Calculations on Bi₂Ti₆O in #12 with r²SCAN yield a formation energy from the elements of -0.7 eV atom⁻¹.
Calculations on Ag₆Ir in #139 with PBEsol yield a formation energy from the elements of 0.2 eV atom⁻¹.
With PBEsol, we obtain for Ni2GaSnAl in P21/m a formation energy from the elements of -0.4 eV atom⁻¹.
With r2SCAN+D3(BJ), we obtain for AuAlSe2 in R3m (remark: doubtful: it includes the strain energy of another functional's geometry) a formation energy from the elements of -0.4 eV atom⁻¹.
With rVV10, we obtain for C₆HCl₂N₃O₆ in #5 a formation energy from the elements of -0.1 eV atom⁻¹.
Calculations on Al₅YB₂N₈ in #156 with LDA (remark: doubtful: it includes the strain energy of another functional's geometry) yield a formation energy from the elements of -1.3 eV atom⁻¹.
Calculations on Nb₅Ta₄ in #164 with AM05 (remark: doubtful: it includes the strain energy of another functional's geometry) yield a formation energy from the elements of 0.0 eV atom⁻¹.
In experiments on KH2PO4 (I-42d), the formation enthalpy is -362.7 kcal/mol (298 K). With r²SCAN, we obtain for KH₂PO₄ in #43 a formation energy from the elements of -2.0 eV atom⁻¹.
Calculations on GaNiCo₂ in #123 with r²SCAN yield a formation energy from the elements of -0.1 eV atom⁻¹.
With PBEsol, we obtain for PdAg₂Sr in #63 a formation energy from the elements of -0.3 eV atom⁻¹.
Calculations on Pd₅MnLi₄ in #123 with PBEsol (remark: not the ground state; doubtful: two programs disagree under PBEsol) yield a formation energy from the elements of -0.3 eV atom⁻¹.
With r²SCAN, we obtain for InFe₂Nb₂ in #127 a formation energy from the elements of 0.2 eV atom⁻¹.
Calculations on WNb₂S₄Te₂ in #156 with r2SCAN+D3(BJ) (remark: doubtful: it includes the strain energy of another functional's geometry) yield a formation energy from the elements of -0.9 eV atom⁻¹.
Calculations on C₆Cl₂Sb₂S₄ in #14 with LDA (remark: doubtful: it includes the strain energy of another functional's geometry) yield a formation energy from the elements of 0.2 eV atom⁻¹.
With LDA, we obtain for ZnSnSSe in #186 (remark: doubtful: it includes the strain energy of another functional's geometry) a formation energy from the elements of -0.4 eV atom⁻¹.
Calculations on DyAuPd4 in F-43m with r²SCAN yield a formation energy from the elements of -0.5 eV atom⁻¹.